Simulation summary

According to PBE, ordered Si₀.₅Sn₀.₅ (R3̄m) has a density of 4.377 g/cm³, a mean distance to the nearest neighbour of 2.494 Å, a lattice constant a of 4.290 Å, a lattice constant c of 20.96 Å and a mean distance from the Sn site to its 4 nearest neighbours of 2.689 Å.